Relaxed structures from a DFT study of K on Ga's site in Ga3AlP4 (P-43m)

They can include metastable forms and reference structures, such as a clean host or a free molecule. Learned potentials proposed many of the starting structures, and made any amorphous part.

A periodic cell (Al12Ga35KP48, charge -2), relaxed in r2SCAN:
96
Lattice="5.4595 10.9189 5.4595 5.4595 5.4595 -10.9189 -5.4595 10.9189 -5.4595" pbc="T T T"
Ga 2.719 10.923 -13.634
Ga -0.005 13.663 -13.642
P 4.061 12.297 -12.257
P 1.368 15.036 -12.293
Ga 2.751 8.233 -10.906
Al 0.005 10.929 -10.912
Al 5.421 10.91 -10.917
Ga 2.7 13.654 -10.909
Al 5.452 16.389 -10.916
Ga 2.793 19.14 -10.883
Al 5.449 21.844 -10.917
Al -0.032 16.285 -10.846
P 4.052 9.616 -9.622
P 4.091 15.015 -9.556
P 1.357 17.748 -9.579
P 6.819 23.209 -9.553
P 1.335 12.312 -9.539
P -1.361 14.943 -9.462
P 6.814 17.742 -9.537
P 4.146 20.467 -9.495
Ga 2.742 10.92 -8.257
Ga 0.007 8.184 -8.184
Ga -2.705 10.934 -8.181
Ga 5.461 13.642 -8.187
Ga 2.726 16.385 -8.199
Ga 2.73 21.849 -8.19
Ga -0.006 13.611 -8.133
Ga 5.484 19.116 -8.146
K 5.379 8.118 -7.587
P 1.381 9.557 -6.838
P -1.33 12.257 -6.798
P 4.093 12.277 -6.827
P 1.374 15.018 -6.823
P 6.823 15.013 -6.821
P 4.096 17.734 -6.819
P 9.556 17.74 -6.811
P 1.363 20.473 -6.829
P 6.821 20.476 -6.811
P 4.093 23.212 -6.814
P 7.198 9.943 -6.5
P 3.615 6.331 -6.367
Ga -2.723 8.195 -5.454
Al -5.411 10.924 -5.461
Al 0.013 10.882 -5.451
Ga -2.734 13.602 -5.458
Ga 2.736 13.645 -5.463
Ga 8.2 13.642 -5.453
Al 0.004 16.372 -5.464
Ga 2.736 19.108 -5.462
Ga 2.723 2.743 -5.446
Al 0.006 5.472 -5.429
Ga 2.641 8.159 -5.397
Al 5.502 10.993 -5.411
Al 5.456 16.368 -5.446
P -4.05 12.24 -4.169
P -1.342 9.532 -4.08
P 4.096 9.556 -4.122
P 1.36 12.282 -4.099
P -1.362 15.012 -4.113
P 4.088 15.004 -4.079
P 9.557 15.026 -4.103
P 1.372 17.741 -4.108
P 6.818 17.749 -4.109
P 4.1 20.476 -4.096
P 1.29 6.846 -3.996
P 6.803 12.353 -4.022
Ga -2.737 10.934 -2.799
Ga -2.657 16.446 -2.751
Ga -0.002 2.728 -2.713
Ga 2.718 5.452 -2.724
Ga -0.055 8.185 -2.666
Ga 5.454 8.188 -2.743
Ga 2.713 10.896 -2.739
Ga -0.008 13.65 -2.729
Ga 5.402 13.631 -2.658
Ga 8.108 16.312 -2.743
Ga 2.73 16.38 -2.727
Ga 0.06 19.142 -2.733
P 1.366 4.094 -1.352
P 4.096 6.827 -1.364
P 1.352 9.557 -1.353
P -1.371 12.28 -1.371
P 1.361 15.016 -1.361
P 4.097 17.741 -1.356
P -1.294 17.809 -1.386
P 1.398 20.483 -1.383
P 4.047 12.242 -1.341
P 6.745 14.972 -1.346
Ga 2.727 8.191 0.004
Al 5.459 10.911 0.009
Ga 2.716 13.645 0.018
P 1.361 6.827 1.35
P 4.101 9.552 1.369
P 6.821 12.281 1.37
P 4.086 15.016 1.375
Ga 2.74 10.92 2.74

A periodic cell (Al12Ga35KP48, atomic moments summing to 1.1 μB), relaxed in r2SCAN with forces of up to 0.15 eV/Å left:
96
Lattice="5.4595 10.9189 5.4595 5.4595 5.4595 -10.9189 -5.4595 10.9189 -5.4595" pbc="T T T"
P 1.342 17.753 -14.995
Ga -0.003 13.646 -13.643
P 4.075 12.308 -12.292
P 1.377 15.014 -12.301
Ga 2.718 13.655 -10.913
Al 0.032 16.289 -10.853
Ga 2.801 19.075 -10.881
P 3.774 9.893 -9.924
P 1.294 12.34 -9.563
P 4.094 15.012 -9.554
P 1.367 17.744 -9.556
P 6.819 17.736 -9.553
P -1.38 14.976 -9.505
P 4.122 20.476 -9.527
Ga -2.725 10.918 -8.181
Ga 2.649 10.998 -8.21
Ga 5.46 13.647 -8.191
Ga 2.729 16.371 -8.187
Ga -0.001 19.099 -8.184
Ga 5.451 19.091 -8.192
Ga 2.735 21.839 -8.183
Ga 8.182 21.838 -8.194
Ga -0.033 13.647 -8.143
K 5.039 8.499 -7.845
P 6.782 20.471 -6.864
P 1.376 9.537 -6.84
P -1.356 12.263 -6.811
P 4.095 12.275 -6.832
P 1.368 15.011 -6.821
P 6.823 15.008 -6.825
P 4.095 17.73 -6.823
P 1.367 20.471 -6.831
P 4.09 23.207 -6.816
P 3.75 6.433 -6.476
P 7.153 9.863 -6.54
Al 0.007 10.899 -5.465
Ga 2.728 13.642 -5.457
Ga 8.197 13.653 -5.46
Al 0.004 16.369 -5.458
Al 5.455 16.364 -5.458
Ga 2.731 19.099 -5.466
Ga 8.131 19.075 -5.534
Al 5.448 21.83 -5.464
Ga 2.646 8.166 -5.381
Al -5.408 10.941 -5.436
Al 5.471 10.99 -5.393
Ga -2.75 13.577 -5.424
P 4.101 9.541 -4.111
P -1.365 9.556 -4.108
P 1.364 12.274 -4.102
P -1.356 14.995 -4.11
P 4.086 15.009 -4.092
P 9.567 15.012 -4.103
P 1.367 17.74 -4.104
P 6.816 17.736 -4.096
P 4.085 20.473 -4.101
P 1.292 6.819 -4.028
P 6.827 12.335 -4.043
Ga -2.753 10.943 -2.789
Ga 8.121 16.288 -2.76
Ga -2.638 16.433 -2.767
Ga 2.721 5.452 -2.723
Ga -0.044 8.222 -2.715
Ga 2.72 10.903 -2.738
Ga 0.001 13.64 -2.728
Ga 5.409 13.638 -2.695
Ga 2.727 16.379 -2.73
Ga 0.037 19.13 -2.74
Ga 5.447 19.104 -2.739
P 1.377 4.063 -1.352
P 4.094 6.816 -1.364
P 1.362 9.551 -1.364
P -1.358 12.262 -1.378
P 4.07 12.253 -1.355
P 1.364 15.011 -1.371
P 4.095 17.741 -1.368
P -1.313 17.787 -1.362
P 1.371 20.478 -1.368
P 6.764 14.973 -1.347
Al 0.051 5.513 -0.066
Ga 2.739 8.195 -0.003
Al 0.002 10.913 -0.001
Al 5.458 10.906 0.001
Ga 2.717 13.64 0
Ga 8.176 13.641 0.012
Al 0.01 16.375 0
Al 5.441 16.377 0.009
Ga 2.732 19.11 -0.006
P 1.379 6.833 1.366
P 4.096 9.554 1.368
P 6.816 12.271 1.366
P 4.081 15.007 1.363
P 1.362 17.75 1.361
Ga 2.732 10.917 2.733
Ga 5.455 13.646 2.729
P 4.106 12.272 4.096

A periodic cell (Al12Ga35KP48, atomic moments summing to 1.1 μB), relaxed in r2SCAN:
96
Lattice="5.4595 10.9189 5.4595 5.4595 5.4595 -10.9189 -5.4595 10.9189 -5.4595" pbc="T T T"
Ga 0.004 13.65 -13.642
Ga 2.749 21.819 -13.597
P 1.392 15.019 -12.305
Ga 2.726 19.152 -10.952
Ga 2.73 13.666 -10.914
Al 0.086 16.277 -10.813
P 3.701 10.012 -10.015
P 1.309 12.341 -9.565
P 4.102 15.017 -9.552
P 6.82 17.735 -9.554
P 4.095 20.476 -9.561
P -1.384 14.977 -9.5
P 1.395 17.756 -9.547
K 4.72 8.196 -8.176
Ga -2.72 10.915 -8.178
Ga 2.666 11.037 -8.165
Ga 5.468 13.648 -8.194
Ga 2.742 16.376 -8.18
Ga 0.007 19.096 -8.185
Ga 5.427 19.097 -8.225
Ga 2.73 21.836 -8.197
Ga -0.021 13.65 -8.14
P 6.761 20.482 -6.884
P 1.397 9.536 -6.835
P 6.865 9.586 -6.809
P -1.347 12.265 -6.816
P 4.127 12.281 -6.809
P 1.376 15.011 -6.819
P 6.835 15.01 -6.821
P 4.109 17.738 -6.815
P 1.37 20.471 -6.825
P 4.091 23.206 -6.826
P 3.71 6.357 -6.361
Ga 8.115 19.087 -5.573
Ga -2.726 8.196 -5.465
Al -5.386 10.92 -5.451
Al 0.024 10.91 -5.462
Al 5.547 10.905 -5.467
Ga 2.743 13.643 -5.456
Ga 8.204 13.64 -5.456
Al 0.005 16.361 -5.451
Al 5.474 16.367 -5.455
Ga 2.734 19.101 -5.461
Al 5.445 21.84 -5.462
Ga -2.719 13.598 -5.423
Ga 2.726 24.547 -5.444
Ga 2.665 8.195 -5.34
P -1.351 9.558 -4.115
P 4.122 9.561 -4.097
P -4.062 12.256 -4.123
P 1.375 12.282 -4.096
P 6.821 12.307 -4.072
P -1.362 15.014 -4.093
P 4.1 15.014 -4.089
P 9.572 15.018 -4.1
P 1.37 17.737 -4.106
P 6.844 17.747 -4.083
P 4.098 20.471 -4.096
P 1.306 6.812 -4.025
Ga -2.72 10.95 -2.777
Ga 0.001 2.73 -2.724
Ga 2.731 5.457 -2.701
Ga -0.029 8.232 -2.724
Ga 2.729 10.906 -2.733
Ga -0.004 13.645 -2.73
Ga 5.418 13.611 -2.718
Ga 8.114 16.258 -2.735
Ga 2.73 16.378 -2.73
Ga 0.015 19.101 -2.739
Ga 5.456 19.105 -2.728
P 1.389 4.068 -1.354
P 4.106 6.822 -1.353
P -1.381 6.866 -1.391
P 1.367 9.553 -1.362
P -1.362 12.284 -1.365
P 1.368 15.013 -1.368
P 4.099 17.742 -1.364
P -1.335 17.76 -1.366
P 1.37 20.456 -1.391
P 4.076 12.258 -1.349
P 6.755 14.953 -1.337
Al 0.087 5.556 -0.089
Ga 2.738 8.19 0.005
Al -0.002 10.922 -0.009
Al 5.464 10.907 0.004
Ga 2.719 13.642 0.003
Al 0.004 16.378 -0.001
Al 5.441 16.377 0.015
P 1.396 6.827 1.384
P 4.101 9.552 1.367
P 6.821 12.273 1.375
P 4.084 15.008 1.372
P 1.365 17.753 1.357
Ga 2.736 10.915 2.729
Ga 2.721 16.387 2.72
P 4.113 12.269 4.101

A periodic cell (Al6Ga17KP24, atomic moments summing to 1.1 μB), relaxed in r2SCAN with forces of up to 0.16 eV/Å left:
48
Lattice="-5.4595 -5.4595 5.4595 -5.4595 5.4595 5.4595 -5.4595 0 -10.9189" pbc="T T T"
P -7.266 0.898 -6.348
Ga -8.091 -2.687 -5.529
Ga -8.254 2.773 -5.387
Al -5.406 -0.114 -5.331
P -9.115 -4.509 -4.516
P -9.569 1.337 -4.059
P -12.259 4.093 -4.09
P -6.81 -1.435 -4.006
K -10.993 -3.452 -2.738
Ga -8.182 -0.015 -2.67
Ga -2.713 -0.035 -2.735
Ga -10.905 2.716 -2.732
Ga -5.411 2.676 -2.732
P -4.083 -1.383 -1.366
P -12.233 1.341 -1.397
P -6.788 1.364 -1.362
P -9.541 4.089 -1.377
P -9.5 -1.354 -1.338
Ga -8.168 -2.681 -0.001
Al -10.834 -0.014 -0.024
Al -5.441 -0.02 -0.002
Ga -8.163 2.718 -0.001
P -12.184 -1.433 1.337
P -4.056 1.348 1.333
P -9.506 -4.112 1.359
P -6.79 -1.37 1.388
P -9.529 1.367 1.37
P -6.798 4.081 1.354
Ga -5.485 -2.786 2.724
Ga -2.839 -0.115 2.71
Ga -8.168 -0.004 2.724
Ga -5.446 2.679 2.673
Ga -13.509 -0.103 2.752
Ga -10.888 2.661 2.773
P -4.055 4.032 4.001
P -6.836 -4.12 4.095
P -9.552 -1.371 4.058
P -4.166 -1.439 4.114
P -12.268 1.34 4.126
P -6.804 1.381 4.067
Al -5.461 5.351 5.332
Ga -8.171 -2.673 5.441
Ga -8.176 2.718 5.449
Al -10.89 -0.022 5.459
Al -5.499 0.005 5.462
P -6.858 -1.309 6.759
P -9.553 1.374 6.817
Ga -8.156 0.007 8.124

A periodic cell (Al12Ga35KP48, atomic moments summing to 1.1 μB), relaxed in r2SCAN:
96
Lattice="5.4595 10.9189 5.4595 5.4595 5.4595 -10.9189 -5.4595 10.9189 -5.4595" pbc="T T T"
Ga 2.723 10.916 -13.634
Ga 0.001 13.645 -13.645
P 4.08 12.282 -12.267
P 1.356 15.041 -12.294
P 4.1 17.76 -12.267
Ga 2.747 8.261 -10.902
Al 5.418 10.913 -10.883
Ga 2.732 13.655 -10.915
Al 5.462 16.376 -10.914
Ga 2.722 19.179 -10.927
Al 5.459 21.836 -10.913
Al 0.016 16.293 -10.793
P 4.078 9.588 -9.569
P 1.369 12.288 -9.573
P 6.824 12.28 -9.551
P 4.097 15.017 -9.552
P 6.82 17.739 -9.552
P 1.376 17.76 -9.558
P 6.825 23.204 -9.551
P -1.386 14.95 -9.484
P 4.114 20.471 -9.536
K 5.455 7.465 -8.169
Ga 0.002 8.183 -8.185
Ga 2.763 10.925 -8.235
Ga 0.046 13.619 -8.191
Ga 5.461 13.639 -8.187
Ga 2.735 16.381 -8.191
Ga 5.46 19.104 -8.188
Ga 2.731 21.837 -8.195
Ga 8.173 10.928 -8.142
P -1.31 12.265 -6.858
P 1.369 9.573 -6.847
P 6.857 9.602 -6.796
P 4.1 12.279 -6.822
P 1.374 15.01 -6.832
P 6.825 15.016 -6.825
P 4.101 17.737 -6.824
P 9.542 17.753 -6.818
P 1.367 20.469 -6.831
P 6.808 20.462 -6.839
P 4.097 23.201 -6.823
P 3.636 6.415 -6.355
Al 0.022 10.911 -5.455
Al 5.503 10.916 -5.478
Ga 2.741 13.642 -5.468
Ga 8.188 13.648 -5.461
Ga -2.629 13.722 -5.544
Al 0.007 16.364 -5.468
Al 5.461 16.371 -5.455
Ga 2.736 19.103 -5.469
Al 5.47 21.833 -5.467
Ga 2.727 24.544 -5.453
Ga 2.633 8.262 -5.363
P -3.651 11.892 -4.545
P -1.3 9.492 -4.103
P 4.108 9.572 -4.09
P 1.371 12.287 -4.095
P 6.821 12.297 -4.081
P -1.357 15.037 -4.075
P 4.093 15.007 -4.092
P 9.56 15.032 -4.081
P 1.379 17.722 -4.12
P 6.824 17.755 -4.107
P 4.105 20.466 -4.106
P 1.321 6.808 -4.038
Ga 0.003 19.069 -2.77
Ga 2.725 5.455 -2.702
Ga -0.008 8.158 -2.675
Ga 5.455 8.181 -2.73
Ga -2.613 10.854 -2.712
Ga 2.721 10.91 -2.724
Ga 0.003 13.644 -2.731
Ga 5.416 13.603 -2.729
Ga 8.07 16.299 -2.74
Ga 2.729 16.366 -2.73
Ga 2.747 21.831 -2.746
P 1.345 4.105 -1.357
P 4.098 6.824 -1.355
P 1.362 9.55 -1.357
P 1.362 15.012 -1.361
P 4.099 17.73 -1.366
P -1.34 17.759 -1.361
P 1.39 20.411 -1.43
P 4.073 12.259 -1.348
P 6.755 14.946 -1.345
Al -0.015 21.75 -0.117
Ga 2.722 8.181 0.012
Al 5.458 10.9 0
Ga 2.722 13.643 0.007
Al 5.442 16.367 0.018
Ga 2.738 19.088 0.001
P 4.095 9.548 1.365
P 6.818 12.269 1.366
P 4.083 15.007 1.378
Ga 2.73 10.916 2.731
Ga 5.461 13.638 2.735

A periodic cell (Al12Ga35KP48, charge -1, atomic moments summing to 0.5 μB), relaxed in r2SCAN:
96
Lattice="5.4595 10.9189 5.4595 5.4595 5.4595 -10.9189 -5.4595 10.9189 -5.4595" pbc="T T T"
Ga 2.72 10.916 -13.635
P 4.085 12.297 -12.29
P 1.34 15.027 -12.284
P 4.059 17.744 -12.3
Ga 2.741 8.21 -10.889
Al 5.38 10.893 -10.908
Ga 2.708 13.643 -10.935
Al -0.087 16.365 -10.924
Al 5.428 16.375 -10.925
Ga 2.825 19.102 -10.799
P 4.05 9.573 -9.581
P 1.35 12.293 -9.571
P 6.801 12.278 -9.568
P 4.076 15.005 -9.56
P 1.336 17.741 -9.568
P 6.798 17.733 -9.56
P -1.376 14.989 -9.52
P 4.164 20.488 -9.469
P 6.821 23.209 -9.546
Ga -2.722 10.922 -8.195
Ga 2.72 10.893 -8.248
Ga 0.009 13.633 -8.209
Ga 5.449 13.641 -8.187
Ga 2.717 16.377 -8.198
Ga 8.179 16.375 -8.194
Ga 2.724 21.852 -8.164
Ga 5.446 24.575 -8.188
Ga 5.497 19.097 -8.138
K 6.07 8.316 -7.917
P -1.316 12.271 -6.861
P 3.985 6.736 -6.76
P 1.364 9.545 -6.835
P 4.064 12.282 -6.837
P 1.351 15.011 -6.834
P 6.808 15.012 -6.829
P 4.09 17.73 -6.825
P 9.53 17.737 -6.831
P 1.354 20.467 -6.827
P 6.827 20.469 -6.808
P 4.088 23.212 -6.81
P 7.316 10.108 -6.278
Ga 2.689 8.12 -5.47
Al 0.004 10.897 -5.473
Ga -2.725 13.593 -5.526
Ga 2.71 13.646 -5.46
Al -0.027 16.352 -5.47
Ga 2.73 19.1 -5.467
Al 5.454 21.832 -5.46
Ga 2.714 2.731 -5.443
Al -0.022 5.457 -5.433
Al 5.391 11.023 -5.353
Ga 8.182 13.666 -5.449
Al 5.449 16.369 -5.447
P -3.927 12.017 -4.375
P 1.329 6.809 -4.058
P -1.331 9.518 -4.103
P 4.057 9.533 -4.109
P 1.343 12.281 -4.095
P -1.408 14.996 -4.1
P 4.077 15.005 -4.088
P 9.53 15.019 -4.084
P 1.359 17.712 -4.134
P 6.811 17.733 -4.1
P 4.089 20.465 -4.101
P 6.808 12.351 -4.024
Ga -2.73 10.863 -2.782
Ga 0.048 19.119 -2.783
Ga 2.706 5.437 -2.724
Ga -0.012 8.169 -2.723
Ga 5.442 8.191 -2.736
Ga 2.707 10.905 -2.732
Ga -0.018 13.651 -2.73
Ga 5.421 13.673 -2.666
Ga 2.718 16.376 -2.731
Ga 8.153 16.37 -2.692
Ga -2.646 16.492 -2.746
Ga 5.458 19.097 -2.731
P 1.339 4.091 -1.352
P 4.08 6.816 -1.37
P 1.339 9.554 -1.364
P 4.061 12.267 -1.355
P 1.35 15.01 -1.365
P 4.087 17.732 -1.365
P -1.292 17.821 -1.36
P 1.38 20.441 -1.418
P 6.785 15.007 -1.331
Ga 2.715 8.185 -0.009
Al 5.445 10.91 -0.003
Ga 2.711 13.641 0.01
Al 0.01 16.387 0.01
Ga 2.727 19.103 -0.005
P 4.082 9.547 1.356
P 6.807 12.272 1.362
P 4.074 15.002 1.376
Ga 5.45 13.636 2.739
Al 5.428 10.843 5.384

A periodic cell (Al12Ga35KP48, charge -1, atomic moments summing to 0.5 μB), relaxed in r2SCAN:
96
Lattice="5.4595 10.9189 5.4595 5.4595 5.4595 -10.9189 -5.4595 10.9189 -5.4595" pbc="T T T"
Ga -0.003 13.65 -13.649
P 1.356 15.025 -12.294
P 1.803 20.867 -11.838
Ga 2.714 13.659 -10.936
Al -0.047 16.368 -10.93
Ga 2.806 19.044 -10.849
P 3.667 9.934 -9.993
P 1.306 12.347 -9.567
P 6.821 12.257 -9.554
P 4.09 15.001 -9.553
P 1.353 17.719 -9.554
P 6.815 17.723 -9.556
P -1.389 15.017 -9.539
P 4.133 20.462 -9.514
K 5.459 8.856 -8.176
Ga -2.709 10.925 -8.193
Ga 2.634 10.973 -8.202
Ga 5.46 13.634 -8.191
Ga -0.03 13.681 -8.194
Ga 2.726 16.367 -8.185
Ga -0.001 19.1 -8.194
Ga 5.461 19.091 -8.188
Ga 2.735 21.836 -8.183
Ga 8.18 21.835 -8.19
Ga 2.737 5.449 -8.142
P 6.786 20.457 -6.863
P 4.055 6.755 -6.783
P 1.378 9.53 -6.822
P -1.332 12.285 -6.847
P 4.098 12.256 -6.829
P 1.367 15.004 -6.82
P 6.826 14.999 -6.828
P 4.102 17.723 -6.824
P 1.363 20.467 -6.829
P 4.094 23.202 -6.818
Ga 2.723 2.729 -5.452
Ga 2.736 8.1 -5.467
Al -5.412 10.908 -5.451
Al 0.008 10.908 -5.483
Ga -2.738 13.561 -5.453
Ga 2.729 13.63 -5.456
Al -0.001 16.359 -5.457
Al 5.458 16.353 -5.453
Ga 8.118 19.043 -5.525
Ga 2.738 19.1 -5.471
Al 5.461 21.829 -5.465
Al -0.008 5.461 -5.435
Al 5.466 10.984 -5.356
Ga 8.204 13.658 -5.443
P 1.335 6.829 -4.066
P 4.084 9.533 -4.106
P -1.355 9.561 -4.126
P -4.063 12.222 -4.137
P 1.361 12.269 -4.096
P -1.374 14.993 -4.105
P 4.085 15.001 -4.088
P 9.559 15.024 -4.088
P 1.373 17.733 -4.114
P 6.815 17.712 -4.088
P 4.098 20.464 -4.103
P 6.823 12.351 -4.025
Ga -0.011 8.225 -2.764
Ga -2.746 10.911 -2.781
Ga -0.001 2.721 -2.722
Ga 2.708 5.452 -2.727
Ga 2.734 10.904 -2.731
Ga -0.006 13.639 -2.729
Ga 5.443 13.675 -2.671
Ga -2.629 16.438 -2.725
Ga 2.726 16.374 -2.728
Ga 0.055 19.133 -2.749
Ga 5.464 19.1 -2.733
P 1.369 4.074 -1.351
P 4.097 6.808 -1.365
P -1.375 6.887 -1.424
P 1.369 9.545 -1.368
P -1.36 12.253 -1.377
P 4.082 12.273 -1.353
P 1.363 15.003 -1.365
P 4.097 17.734 -1.366
P -1.294 17.809 -1.364
P 1.389 20.476 -1.388
P 6.802 15.018 -1.335
Al -0.013 5.519 -0.097
Ga 2.732 8.172 -0.003
Al -0.001 10.897 -0.005
Al 5.459 10.909 -0.001
Ga 2.721 13.638 0.013
Al 0.004 16.37 0.002
Ga 2.733 19.106 -0.008
P 4.096 9.542 1.358
P 6.82 12.274 1.363
P 4.087 15.004 1.374
P 1.361 17.743 1.358
Ga 2.736 10.906 2.727
P 4.105 12.257 4.093

A periodic cell (Al6Ga17KP24, charge +1, atomic moments summing to 0.5 μB), relaxed in r2SCAN:
48
Lattice="-5.4595 -5.4595 5.4595 -5.4595 5.4595 5.4595 -5.4595 0 -10.9189" pbc="T T T"
P -7.208 0.92 -6.463
Ga -8.252 -2.824 -5.408
Al -5.418 -0.13 -5.391
Ga -8.321 2.693 -5.38
P -9.619 -4.105 -4.055
P -6.849 -1.449 -4.061
P -4.111 1.338 -4.099
P -9.644 1.32 -4.021
Ga -8.108 0.043 -2.767
Ga -5.471 -2.74 -2.661
Ga -2.747 -0.039 -2.742
Ga -10.985 2.717 -2.683
K -11.375 -2.373 -2.297
P -12.318 1.327 -1.356
P -6.782 1.395 -1.367
P -9.556 4.057 -1.383
P -4.101 -1.369 -1.348
P -9.191 -1.045 -1.017
Al -16.355 -0.005 0.027
Al -5.466 -0.014 0.001
Ga -8.193 2.717 -0.015
Ga -8.121 -2.818 0.053
Al -10.942 0.076 0.09
P -12.305 -1.405 1.322
P -6.838 4.083 1.343
P -6.814 -1.371 1.39
P -4.113 1.349 1.368
P -9.55 1.409 1.414
Ga -10.932 -2.729 2.682
Ga -2.822 -0.131 2.673
Ga -13.702 -0.012 2.665
Ga -8.197 -0.012 2.72
Ga -5.483 2.735 2.694
Ga -5.524 -2.76 2.753
P -9.601 -1.368 4.037
P -6.847 1.389 4.049
P -6.843 -4.157 4.086
P -4.141 -1.456 4.109
P -12.306 1.314 4.069
P -4.115 4.059 4.079
Ga -8.28 -2.817 5.351
Al -10.945 -0.022 5.438
Al -5.44 0.04 5.368
Ga -8.202 2.715 5.456
P -7.194 -1.059 6.436
P -9.633 1.396 6.8
P -6.83 4.059 6.812
Ga -8.305 0.064 8.19

A periodic cell (Al12Ga35KP48, charge +1, atomic moments summing to 0.5 μB), relaxed in r2SCAN with forces of up to 0.17 eV/Å left:
96
Lattice="5.4595 10.9189 5.4595 5.4595 5.4595 -10.9189 -5.4595 10.9189 -5.4595" pbc="T T T"
P 1.323 17.773 -14.975
P 4.069 12.302 -12.301
P 1.38 15.004 -12.306
Ga 2.722 13.653 -10.916
Ga 2.827 19.045 -10.864
Al 0.052 16.269 -10.846
P 3.747 9.89 -9.949
P 1.298 12.331 -9.569
P 4.094 15.005 -9.556
P 1.37 17.736 -9.555
P 6.829 12.281 -9.545
P -1.389 14.973 -9.511
P 4.13 20.476 -9.519
Ga -2.728 10.913 -8.182
Ga 2.635 11 -8.191
Ga 5.458 13.648 -8.188
Ga 2.734 16.36 -8.184
Ga 0.005 19.092 -8.182
Ga 5.455 19.071 -8.188
Ga 2.737 21.831 -8.173
Ga 5.455 24.551 -8.181
Ga -0.028 13.645 -8.142
K 5.025 8.559 -7.789
P 6.785 20.472 -6.865
P 1.37 9.527 -6.837
P -1.365 12.262 -6.811
P 4.101 12.264 -6.833
P 1.371 15.004 -6.821
P 6.826 15.001 -6.824
P 4.092 17.721 -6.819
P 1.368 20.462 -6.829
P 4.091 23.198 -6.81
P 3.74 6.411 -6.468
P 7.204 9.881 -6.498
Ga 8.117 19.037 -5.551
Al 0.003 10.9 -5.461
Ga 2.727 13.633 -5.457
Ga 8.204 13.65 -5.463
Al 0.008 16.364 -5.457
Al 5.453 16.352 -5.461
Ga 2.729 19.091 -5.462
Al 5.443 21.819 -5.459
Ga 2.631 8.169 -5.366
Al -5.412 10.943 -5.426
Al 5.462 10.996 -5.372
Ga -2.754 13.578 -5.417
Ga 2.716 24.541 -5.443
P 4.103 9.529 -4.108
P -1.372 9.556 -4.108
P 1.367 12.265 -4.101
P -1.35 14.986 -4.109
P 4.086 15.001 -4.094
P 9.571 15.003 -4.101
P 1.366 17.735 -4.1
P 6.812 17.726 -4.092
P 4.083 20.464 -4.097
P 1.291 6.8 -4.025
P 6.842 12.329 -4.042
Ga -2.759 10.946 -2.785
Ga 8.11 16.263 -2.773
Ga -2.618 16.439 -2.78
Ga 2.727 5.448 -2.711
Ga -0.04 8.225 -2.718
Ga 2.723 10.899 -2.735
Ga 0.01 13.635 -2.726
Ga 5.409 13.632 -2.701
Ga 2.726 16.372 -2.732
Ga 0.041 19.131 -2.74
Ga 5.441 19.094 -2.737
P 1.373 4.052 -1.353
P 4.099 6.813 -1.361
P 1.369 9.54 -1.363
P 4.074 12.25 -1.355
P -1.349 12.251 -1.381
P 1.367 15.005 -1.369
P 4.091 17.735 -1.367
P -1.305 17.783 -1.359
P 1.369 20.481 -1.359
P 6.769 14.962 -1.337
Al 0.06 5.519 -0.085
Ga 2.739 8.181 0.002
Al 0.008 10.902 0
Al 5.457 10.896 -0.002
Ga 2.719 13.634 0.001
Al 0.017 16.369 0
Al 5.435 16.371 0.005
Ga 2.729 19.106 -0.007
P 4.097 9.543 1.365
P 1.364 12.268 1.365
P 6.81 12.26 1.367
P 4.081 15.001 1.361
P 1.363 17.746 1.361
Ga 2.733 10.902 2.727
Ga 5.451 13.64 2.723
Ga 2.722 16.372 2.715
P 4.108 12.258 4.088

A periodic cell (Al6Ga17KP24, charge +1, atomic moments summing to 0.5 μB), relaxed in r2SCAN with forces of up to 0.13 eV/Å left:
48
Lattice="-5.4595 -5.4595 5.4595 -5.4595 5.4595 5.4595 -5.4595 0 -10.9189" pbc="T T T"
P -9.503 4.004 -6.862
P -9.584 -1.466 -6.784
P -7.128 0.917 -6.392
Ga -8.07 -2.731 -5.475
Al -10.842 0.08 -5.522
Al -5.326 -0.123 -5.334
Ga -8.217 2.715 -5.348
P -9.194 -4.451 -4.362
P -12.255 4.057 -4.073
P -6.777 -1.425 -4.017
P -9.541 1.325 -4.014
K -11.352 -3.08 -3.025
Ga -2.686 -0.056 -2.722
Ga -13.688 0.068 -2.686
Ga -10.895 2.702 -2.706
Ga -5.423 2.654 -2.747
Ga -8.169 -0.073 -2.641
P -9.528 -1.424 -1.372
P -4.059 -1.394 -1.352
P -12.214 1.322 -1.358
P -6.766 1.33 -1.36
P -9.505 4.043 -1.354
Ga -8.175 -2.709 -0.02
Al -10.806 -0.063 -0.019
Al -5.425 -0.042 0.007
Ga -8.136 2.673 0.003
P -9.467 -4.123 1.38
P -12.192 -1.428 1.351
P -6.797 -1.388 1.377
P -9.52 1.346 1.37
P -4.041 1.324 1.372
P -6.785 4.065 1.351
Ga -5.491 -2.758 2.734
Ga -2.788 -0.142 2.74
Ga -8.162 -0.022 2.707
Ga -5.436 2.695 2.676
Ga -13.507 -0.113 2.801
Ga -10.862 2.66 2.77
P -9.569 -1.382 4.036
P -6.795 -4.14 4.108
P -12.244 1.34 4.128
P -6.8 1.381 4.055
Ga -8.252 -2.776 5.359
Al -5.447 5.337 5.398
Al -10.89 -0.028 5.461
Ga -8.167 2.705 5.459
P -7.153 -0.994 6.454
P -9.573 1.382 6.834
